DFT results

[DFT-PBEsol] ordered SnS1.5Se0.5, two-dimensional structure: cell length a = 3.689 angstrom, b-axis lattice constant = 12.75 angstrom, out-of-plane distance between the outermost atoms = 3.281 angstrom